First-principles data

formula, space group, case, theory, remark, result
Cd4Sn5GeO16, P-1, "neutral Cd vacancy (site 2 of 2), 26-atom cell, from the pure elements", HSE, -, E_form 5.64 eV
ScGeSb3Te7, P3m1, "Cl substituting for Te (site 6 of 7), 1 in 28", r²SCAN+rVV10, -, "a-axis lattice constant 4.237 Å; lattice constant c 23.99 Å; ⟨dNN⟩ (dopant site, 6-fold coordination) 3.147 Å; volumetric strain based on volume per atom -0.347 %"
Sr2LaTe3, -, "(11-20) film, thickness ≈ 9 Å, indexed as {110} in the underlying cubic cell", GGA-PBEsol, -, work function Φ 2.90 eV
Y2FeIrGa4(010) surface, "Amm2, orthorhombic", film 8.4 angstroms in thickness, HISS, not the ground state, DOS within ~0.2 eV of EF 0.353 states/eV per atom; spin polarisation in the vicinity of the Fermi level -0.34 %; largest atomic spin magnetic moment 3.132 Bohr magnetons
Zr5Si4, P63/mcm, "neutral Zr vacancy (7-fold site), 36-atom cell", r²SCAN, -, DOS within ~0.4 eV of EF 0.538 states/eV per atom
LiAlSe2 (lithium aluminum diselenide), "I-42d, tetragonal", "(110)-oriented surface, film 6.2 angstroms in thickness", LAK, doubtful: it includes the strain energy of another functional's geometry, E_surf 0.59 J/m2
CaSb2O4, "C2/m, monoclinic", -, mBEEF, doubtful: it relaxed to a cell whose proportions differ from the given one's by over 8%, calculated band gap 3.30 eV
BeGeN2(010) surface, "Pna2_1, orthorhombic", film 8.9 angstroms in thickness, vdW-DF2, -, EA 3.93 eV
TiAl3N4, I4/mmm, "(100) surface, 6.2 Å film", r²SCAN, -, DOS within ~0.2 eV of EF 0.377 states/eV per atom
chalcopyrite CuAlS2, I-42d, "B substituting for Al, 12.5% B", HSE, -, "a-axis lattice constant 5.294 Å; lattice constant c 10.30 Å; ⟨dNN⟩ (dopant site, 4-fold coordination) 1.964 Å; volumetric strain based on volume per atom -2.832 %"
K2SnSeTe, "P2_1/m, monoclinic", "Bi-for-Te substitution (Bi(Te)), dopant: Bi, 12.5%", SOGGA, -, calculated widest band gap in the vicinity of the Fermi level 0.651 eV; calculated gap between the highest occupied and lowest unoccupied levels 0.000 eV
Ni3InSn5, "P6/mmm, hexagonal", "neutral N interstitial (N(i)), supercell of 27 atoms", HSE, -, DOS within ~0.4 eV of EF 0.393 states/eV per atom
SrPt4Ga2, P42/mnm, "(001) surface, 4.0 Å film", optB88-vdW, doubtful: it includes the strain energy of another functional's geometry, E_surf 1.46 J/m2
Sn3TeSe3, P21/m, "neutral Se vacancy (4-fold site), 28-atom cell, from the pure elements", GGA-PBEsol, -, E_form 1.00 eV
LiRhSe2(10-10) surface, "P-3m1, trigonal", film 16.3 angstroms in thickness, r²SCAN, -, EA 5.17 eV
Ni3CuO, "Pm-3m, cubic", "neutral Ni antisite on the Cu site (Ni(Cu)), supercell of 40 atoms", PBEsol+DMFT, -, largest lasting magnetic moment of any d shell in the paramagnetic regime 0.748 Bohr magnetons; highest instantaneous on-site magnetic moment of the d electrons 1.031 Bohr magnetons
HfTiPd4O12, C2/m, -, HSE, -, E_f -1.29 eV per atom
trirutile Ta2VO6, -, "W-for-Ta substitution (W(Ta)), 1 out of 8", HSE, not the ground state; doubtful, calculated widest band gap in the vicinity of the Fermi level 0.909 eV; calculated gap between the highest occupied and lowest unoccupied levels 0.909 eV; net μ_spin per cell 11 Bohr magnetons; largest atomic spin magnetic moment 2.546 Bohr magnetons
Y5Ru2Au, "Fmmm, orthorhombic", "neutral Ar interstitial (Ar(i)), supercell of 32 atoms", r²SCAN, -, DOS within ~0.4 eV of EF 0.716 states/eV per atom
Mo3C2Si, P63/mmc, "Re substituting for Mo (6-fold site), 1 in 24", SG4, -, DOS within ~0.4 eV of EF 0.690 states/eV per atom
InBi (indium monobismuthide), "P4/nmm, tetragonal", "Mg-for-In substitution (Mg(In)), 1 out of 16", GGA-PBEsol, doubtful, energy of substitution -0.24 eV
TaMnGe, P-62m, "(10-10) surface, 11.1 Å film", HSE12s, doubtful: the result may owe much to the strain of another method's geometry, magnetic moment 0.95 μB per atom
V3Mo3Si2, R32, "(10-10) surface, 9.7 Å film", GGA-PBEsol, -, E_surf 3.13 J/m2
IrPt4Pd3(100) surface, "I4/mmm, tetragonal", film 7.8 angstroms in thickness, LDA, -, work function Φ 5.70 eV
NaYCoWO6, "P2_1, monoclinic", "neutral Y monovacancy (V(Y)), supercell of 40 atoms", r²SCAN, -, calculated widest band gap in the vicinity of the Fermi level 0.461 eV; calculated gap between the highest occupied and lowest unoccupied levels 0.158 eV
BaYZn2Ge2, -, "(11-20) film, ≈8-Å-thick layer with the outermost Zn substituted by Hg, indices in the ordered crystal's lattice basis", GGA-PBEsol, -, work function Φ 3.84 eV
Fe12B5Si, Immm, "neutral Fe vacancy (3-fold site), 36-atom cell", GGA-PBEsol, "doubtful: the run may have ended in a false, metastable or unconverged electronic or spin state", DOS within ~0.4 eV of EF 1.059 states/eV per atom; spin polarisation in the vicinity of the Fermi level -5.35 %; net μ_spin per cell 11.4 Bohr magnetons; largest atomic spin magnetic moment 1.156 Bohr magnetons
Fe6Ni8AlGa, "Cmmm, orthorhombic", -, r²SCAN, -, B0 185 GPa
TmNi2P2(100) surface, "I4/mmm, tetragonal", film 3.8 angstroms in thickness, PBEsol+DMFT, -, largest lasting magnetic moment of any d shell in the paramagnetic regime 0.039 Bohr magnetons; highest instantaneous on-site magnetic moment of the d electrons 0.968 Bohr magnetons; quasiparticle mass renormalisation 1.121
BiSO3F(010) surface, "P2_1/m, monoclinic", film 14.2 angstroms in thickness, GGA-PBEsol, -, average nearest-neighbor distance 1.778 Å; slab thickness d between the centres of the outermost atoms 12.68 Å; min. internuclear distance 1.511 Å
HfSn2S6, P-31m, "sheet, 2 layers", HSE06+D3, -, calculated smallest valence-to-conduction band gap at the same k-point 1.984 eV
ScMo2Al4, "I4/mmm, tetragonal", "neutral Mo monovacancy (V(Mo)), 28-atom host supercell, chemical potentials taken from the elemental phases", AM05, doubtful: it includes the strain energy of another functional's geometry, E_form 2.20 eV